TiTaSi4 (space group F222) by r²SCAN → density of states within about 0.2 eV of the Fermi energy 0.247 states/eV per atom
Sb2SeTe2, sheet by GGA-PBE → theoretical lowest direct band-gap energy E_dir 0.875 eV
Sr3Mn2O5 (space group Immm, #71) by PBE+U → lattice parameter along the a axis 3.521 Å, unit cell dimension b 4.073 Å, lattice parameter c 21.41 Å
WAlN2 (space group Pmm2) by SCAN → density of states within about 0.2 eV of the Fermi energy 0.219 states/eV per atom, mean Fermi velocity ⟨v_F⟩ 5.638 10⁵ m/s
ordered Ba0.5Sr0.5TiO3 (space group Pmm2, #25) by GGA-PBEsol → wavenumber of the lowest-lying optical phonon at the Brillouin zone centre (negative if imaginary) 29.35 cm^-1, ⟨ε_∞⟩ 6.160, n_avg (long-wavelength limit, mean over directions) 2.482; vs expt.: Ba0.5Sr0.5TiO3 (alloy, Pm-3m): electronic permittivity 5.48 (298 K, square of refractive index, film deposited at 50% OMR, refractive index squared), refractive index 2.37 (film, at 600 nm, 298 K)
ordered Cd0.2Hg0.8S (space group I-4m2, #119), uniaxially strained by +4.5% along [110] by LDA → average volume per atom 24.8 Å3/atom
fluorite-type tin dioxide (space group Fm-3m, #225), in the unit cell of ZrO2 by vdW-DF-cx → wavenumber of the lowest-lying optical phonon at the Brillouin zone centre (negative if imaginary) 353.3 cm^-1
Ca2P (space group R-3m, #166) by PBE+D3(BJ) → wavenumber of the lowest-lying optical phonon at the Brillouin zone centre (negative if imaginary) 159.1 cm^-1
Zn3Ge2 (space group P4/mbm, #127) by MACE-MPA-0 (machine-learned potential) (remark: without LO-TO splitting) → highest-frequency Γ mode without LO–TO splitting 184 cm^-1
Ga2SbCl (space group P-6m2), at 0.5 GPa by rev-vdW-DF2 → theoretical bandgap energy 0.00 eV
AlB2N2P (space group P-6m2) by PBE+D3(BJ) (remark: doubtful) → lattice parameter c 20.04 Å
clinopyroxene MgGeO3 (space group C2/c), +4.5% uniaxial strain along [001], other dimensions held by GGA-PBE → electron effective mass m* 0.34 mₑ